First-principles data

Calculations on AsI7 (P-421m) with r2SCAN+rVV10 yield a density of 4.10 g/cm³ and a cohesive energy of 1.67 eV/atom.
With DFT-PBEsol, we obtain for ordered Sr<sub>0.25</sub>Ca<sub>0.75</sub>O (No. 65) a density of 3.93 g/cm³ and an energy above competing phases of 27 meV/atom.
Experimentally, LaOF (phase not stated) has a density of 6.02 g/cm³. Calculations on tetragonal LaOF (P4/nmm) with DFT-r2SCAN yield a density of 5.97 g/cm³, an energy above competing phases of -58 meV/atom and a cohesive energy of 6.71 eV/atom.
With r2SCAN+U, we obtain for Ag<sub>2</sub>Cu<sub>2</sub>O<sub>3</sub> (No. 141) a density of 6.99 g/cm³ and an energy above competing phases of -1 meV/atom.